Simulation summary

Compound; Space group; Case; Functional; Remark; Result
isolated Hf adatom at the A-type step (square microfacet) of Ag(111); -; -; r²SCAN+rVV10; "this method missed its lab check on metal adatoms; the adatom is metastable, as it's lower once it enters or rearranges the surface"; adsorption energy of the adatom attached to the step from the lower terrace, free-atom reference (negative = bound) -4.274 eV
gaseous Ni(PF3); -; name: (trifluorophosphine)nickel; binary-encounter-Bethe (BEB) theory on G0W0 levels//ωB97X-D3(BJ); not checked against measurements; "σ_max (total electron-impact ionization) 11.6 Å²; peak position of the electron-impact ionization cross section 111 eV"
gas-phase ligand exchange between Ir(acac)(CO)2 and Al(CH3)2Cl yielding IrCl(CO)2 and Al(acac)(CH3)2; -; acac: acetylacetonate; ωB97M-V//ωB97X-D3(BJ); not checked against measurements; "reaction free energy ΔG at 100 °C and 1 bar -9.3 kJ mol⁻¹; reaction free energy ΔG at 200 °C and 1 bar -10.4 kJ mol⁻¹; reaction free energy ΔG at 300 °C and 1 bar -11.6 kJ mol⁻¹; reaction free energy ΔG at 400 °C and 1 bar -12.9 kJ mol⁻¹"
the reaction Ru(Me-amd)2(CO)2* → Ru(Me-amd)2(CO)* + CO* on Ru(10-15) precovered with 5.9 NH per nm²; -; 1.69 nm² cell, Me-amd: N,N'-dimethylacetamidinate; rev-vdW-DF2; "the layer rearranges into a higher form than its reference, and a lower one may exist; the search may have missed a lower arrangement of the layer"; "TS Ru···C distance (bond cleavage) 2.55 angstrom; abs(ν_imag) at the TS, rigid slab 205 cm⁻¹; q_ads(TS), net Bader charge -1.16 e; ZPE difference between transition state and initial state 0.00 eV"
F in place of O in a stack of (001) monoclinic HfO2 between (001) Ti3AlC electrodes; -; interface 1, m-HfO2 side, 5.4 Å from the electrode's surface plane, site bonded to 3 Hf, 7.5×10¹³ /cm²; r2SCAN; "one site in one model; not checked against measurements"; E^f at EF of the metal electrode, vs. F2 and O2 molecules 1.00 eV
β-Si3N4(0001) functionalized with NH2 at 6.0/nm² and NH at 6.0/nm²; -; band of the N-H stretch of hydrogen-bonded NH bonded to two Si (one mode per cell) at the reacting site after the step N-H* + HfBr4 → N-HfBr3* + HBr, 1.5 nm² supercell; rev-vdW-DF2; "not checked against measurements; the product may have lower forms"; IR intensity per cell with the field normal to the surface 41 km/mol
amorphous InGaZnO_x (In/Ga/Zn molar ratio 1/3/6); -; "O atom (bonded to 3 Ga; 2.90 Å from the defect) at interstitial H (charge +1; as a hydroxyl; nearest metals Ga at 2.4 Å, Ga at 2.5 Å, Zn at 2.6 Å, Zn at 2.7 Å and Ga at 2.9 Å)"; r2SCAN; "such values missed their lab check; a learned potential made the glass"; "¹⁷O quadrupolar coupling constant C_Q 4.95 MHz; quadrupolar asymmetry 0.50"
fivefold site on the (100) surface of ScF3; -; ligand transfer F* + SiCl3(CH3) → Cl* + SiFCl2(CH3), which hands Cl to a top Sc atom (originally bonded to 5 F), surface unit cell of 1.62 nm²; ωB97M-V//r²SCAN+rVV10; not checked against measurements; "energy of the deepest minimum found relative to the separated reactants -1.48 eV; ΔE_rxn from the most strongly bound state found to the separated products 0.96 eV"
amorphous InGaZnO_x (In/Ga/Zn molar ratio 1/1/4); -; "O atom (bonded to 4 Zn; 2.94 Å from the defect) at an O vacancy (charge 0; the missing O was bonded to 2 Ga and 2 Zn; nearest metals Ga at 1.5 Å, Ga at 1.6 Å, Zn at 2.5 Å, Zn at 2.8 Å and Zn at 3.3 Å)"; r2SCAN; "not checked against measurements; a learned potential made the glass; includes a lasting rearrangement of the glass; with the core hole its sign may differ"; "initial-state ΔBE(O 1s) vs. the O mean in the defect-free film -0.02 eV; O 1s BE shift (initial state only, same atom, defective minus pristine) -0.02 eV"
ordered Hf0.5Zr0.5O2; Pc; pair made of a Sc-on-Hf substitution and a Ta-on-Hf substitution, ordered phase of the alloy, minimum-energy defect configuration at each q; r2SCAN; "one charge would lose its carrier to a band; not checked against measurements"; "ε(+1/0) − Ev -0.03 eV; dε(+1/0)/dP, referenced to the VBM -1 meV/GPa; ∂(E_CBM − ε(+1/0))/∂P 14 meV/GPa"
β-Ga2O3; C2/m; C on O's site next to Zn on Ga's site, charge +3, on the O site with 3 Ga at 1.84 to 1.94 Å and the Ga site with 4 O at 1.84 to 1.87 Å, atom: C with 3 O at 1.28 to 1.31 Å, part of the defect; HSE06 ΔSCF on r²SCAN geometries; such values missed their lab check; C 1s core-level shift with respect to the carbon interstitial in the +4 charge state -0.82 eV
amorphous InGaZnO_x (In/Ga/Zn molar ratio 5/1/3); -; "In atom (bonded to 5 O; 3.77 Å from the defect) at an O vacancy holding one H (charge -1; as H on metal; the missing O was bonded to 1 In, 1 Ga and 1 Zn; nearest metals Zn at 1.5 Å, In at 2.1 Å, Ga at 2.5 Å, Zn at 3.3 Å and Zn at 3.4 Å)"; HSE06 on r²SCAN geometries; "such values missed their lab check, which had only other elements; a learned potential made the glass; it may ionize in a larger cell; metals trap two of the electrons, and in HSE06 such forms are almost never as stable as charge +1; the sign means little, as η is near 1"; QCC C_Q for In-115 353 MHz